Calculations on an In atom (bonded to 6 O; 2.74 Å from the defect) at interstitial H (charge -1; as a hydroxyl; nearest metals Zn at 2.3 Å, In at 2.5 Å, In at 2.6 Å, In at 2.7 Å and In at 2.9 Å) in a-InGaZnO4 (cooling rate 270 K/ps) with DFT (r2SCAN) (remark: such values missed their lab check, which had only other elements; a learned potential made the glass; metals trap two of the electrons, and in HSE06 such forms are almost never as stable as charge +1) yield a nuclear quadrupole interaction constant C_Q(¹¹⁵In) of -289 MHz and an asymmetry η_Q of the quadrupole coupling tensor of 0.34.
With r2SCAN+rVV10, we obtain for the reaction O-H* + Ru(acac)3 → O-Ru(acac)2* + Hacac (Ru(acac)3 = tris(acetylacetonato)ruthenium) at a full inhibitor layer of acetic acid (bound by AcOH + OH* → C2H3O2* + H2O; 0.7 per nm²) on SiOCH model surface of methylated a-SiO2 (2.8 Si-CH3/nm², 1.4 OH/nm²) (1.45 nm² supercell) (remark: not checked against measurements; one patch of a glass that a learned potential made; the slab may have a lower form) an energy of the transition state with respect to the separated reactants of 1.32 eV, a ΔE_rxn (separated reactants → adsorbed products) of 0.17 eV and a ΔE, separated reactants → separated products of 1.52 eV.